Simulation summary

| crystal | space group | system | method | result |
|---|---|---|---|---|
| tetragonal SrIn₂Ta₂O₉ | I4/mmm, no. 139 | at p = 4 GPa | DFT-PBEsol | volume 12.6 Å³/atom |
| monoclinic Ga₅As₄Sb | Cm, no. 8 | uniaxial strain ε = +3% along [010] | GFN1-xTB (tight binding) | energy relative to the unstrained cell 4.708 meV/atom; uniaxial stress, positive in tension 1.959 GPa |